Computed values

LaOF (space group P6̄2m, hexagonal) by DFT-r2SCAN -> crystallographic density D_x 6.60 g/cm3, energy relative to competing phases 130 meV/atom, cohesive energy E_c 6.58 eV/atom; vs experiment: LaOF (CaF2 type, Fm-3m): density 6 g/cm³ (X-ray density from lattice constants, X-ray diffraction)
Ti4P3 (space group I-43d) by DFT-PBE -> formation energy per atom -1.18 eV/atom
ZnThO3 (space group Pnma) by DFT-r2SCAN -> crystallographic density D_x 9.15 g/cm3, energy relative to competing phases 165 meV/atom, cohesive energy E_c 6.19 eV/atom
EuNbB₄ (space group Cmmm, orthorhombic) by DFT-r2SCAN -> modulus of rigidity (G) 150.6 GPa, Young modulus 354 GPa